Calculated properties

With MACE-MPA-0 (machine-learned potential), we obtain for AlC2STi4 (space group P-6m2, No. 187) a stiffness matrix element C44 of 111.2 GPa, a polycrystalline Poisson's ratio ν (Hill average) of 0.219, a speed of sound (longitudinal, polycrystalline) of 8.336 km/s, an isotropic aggregate VS of 5.001 km/s and a θD from elastic constants of 697.3 K. With PET-OMat-S (machine-learned potential), we obtain for Sr2YS3 (space group P-3m1) a stiffness matrix element C44 of 50.91 GPa, a polycrystalline Poisson's ratio ν (Hill average) of 0.236, a speed of sound (longitudinal, polycrystalline) of 5.320 km/s, an isotropic aggregate VS of 3.128 km/s and a θD from elastic constants of 352.7 K. Calculations on AgSnZn (space group F-43m, No. 216) with PBEsol yield a stiffness matrix element C44 of 18.08 GPa, a free-carrier plasma energy averaged over all directions of 7.785 eV, a directionally averaged resistivity–mean free path product of 9.922 10⁻¹⁶ Ω m², a polycrystalline Poisson's ratio ν (Hill average) of 0.425, a speed of sound (longitudinal, polycrystalline) of 3.326 km/s and an isotropic aggregate VS of 1.199 km/s. With PET-OMAD-S (machine-learned potential), we obtain for CsSSeY (space group R3m, No. 160) a stiffness matrix element C44 of 23.99 GPa, a polycrystalline Poisson's ratio ν (Hill average) of 0.244, a speed of sound (longitudinal, polycrystalline) of 3.991 km/s, an isotropic aggregate VS of 2.324 km/s and a θD from elastic constants of 248.4 K. Calculations on CuNb (space group P6_3/mmc, No. 194) with PET-MAD-S 1.6 (machine-learned potential) (remark: doubtful: it relaxed to a cell whose proportions differ from the given one's by over 8%) yield a stiffness matrix element C44 of 73.18 GPa, a polycrystalline Poisson's ratio ν (Hill average) of 0.388, a speed of sound (longitudinal, polycrystalline) of 4.905 km/s, an isotropic aggregate VS of 2.099 km/s and a θD from elastic constants of 277.8 K. With PET-OMAD-S (machine-learned potential), we obtain for ordered Hf0.5Ti1.5Ge (space group I4mm, No. 107) a stiffness matrix element C44 of 72.30 GPa and a polycrystalline Poisson's ratio ν (Hill average) of 0.302. Calculations on Ba3Ga2WO9 (space group P-3m1) with PET-OMat-S+D3(BJ) (machine-learned potential) yield a stiffness matrix element C44 of 50.42 GPa, a polycrystalline Poisson's ratio ν (Hill average) of 0.313, a speed of sound (longitudinal, polycrystalline) of 5.352 km/s, an isotropic aggregate VS of 2.793 km/s and a θD from elastic constants of 393.0 K. Calculations on Fe2Mn2Ni (space group I4mm, No. 107) with MEAM (force field) yield a stiffness matrix element C44 of 65.34 GPa, a polycrystalline Poisson's ratio ν (Hill average) of 0.362, a speed of sound (longitudinal, polycrystalline) of 5.315 km/s, an isotropic aggregate VS of 2.470 km/s and a θD from elastic constants of 362.6 K. With MACE-MPA-0 (machine-learned potential), we obtain for AsO5Ta (space group P4/nmm, No. 129) a stiffness matrix element C44 of 51.22 GPa, a polycrystalline Poisson's ratio ν (Hill average) of 0.279, a speed of sound (longitudinal, polycrystalline) of 5.600 km/s, an isotropic aggregate VS of 3.099 km/s and a θD from elastic constants of 432.7 K. Calculations on Li2SrPbBi2 (space group P-3m1) with PBEsol yield a stiffness matrix element C44 of 29.97 GPa, a polycrystalline Poisson's ratio ν (Hill average) of 0.219, a speed of sound (longitudinal, polycrystalline) of 3.000 km/s, an isotropic aggregate VS of 1.800 km/s and a θD from elastic constants of 197.5 K. With PBEsol, we obtain for AlH3 (space group R-3c, No. 167) a stiffness matrix element C44 of 57.78 GPa, a polycrystalline Poisson's ratio ν (Hill average) of 0.060, a speed of sound (longitudinal, polycrystalline) of 8.084 km/s, an isotropic aggregate VS of 5.531 km/s and a θD from elastic constants of 897.8 K. With PET-OMat-S (machine-learned potential), we obtain for Ca2Pd3Si (space group R-3m, No. 166) a stiffness matrix element C44 of 19.93 GPa, a polycrystalline Poisson's ratio ν (Hill average) of 0.333, a speed of sound (longitudinal, polycrystalline) of 4.607 km/s, an isotropic aggregate VS of 2.306 km/s and a θD from elastic constants of 290.8 K. With PET-OMAD-S (machine-learned potential), we obtain for Ta3MoW4 (space group P4/mmm) a stiffness matrix element C44 of 75.79 GPa, a polycrystalline Poisson's ratio ν (Hill average) of 0.355, a speed of sound (longitudinal, polycrystalline) of 4.456 km/s, an isotropic aggregate VS of 2.111 km/s and a θD from elastic constants of 279.0 K. With PBEsol, we obtain for AuOSc (space group P4/nmm, No. 129) a stiffness matrix element C44 of 20.41 GPa, a polycrystalline Poisson's ratio ν (Hill average) of 0.357, a speed of sound (longitudinal, polycrystalline) of 4.006 km/s, an isotropic aggregate VS of 1.891 km/s and a θD from elastic constants of 257.3 K. With PBEsol+D3(BJ), we obtain for ordered Mg0.5Hg0.5O (space group R-3m, No. 166) a stiffness matrix element C44 of -9.88 GPa. With PBEsol, we obtain for AgAuMgY (space group F-43m, No. 216) a stiffness matrix element C44 of 22.78 GPa, a free-carrier plasma energy averaged over all directions of 5.681 eV, a directionally averaged resistivity–mean free path product of 10.40 10⁻¹⁶ Ω m², a polycrystalline Poisson's ratio ν (Hill average) of 0.387, a speed of sound (longitudinal, polycrystalline) of 3.621 km/s and an isotropic aggregate VS of 1.556 km/s.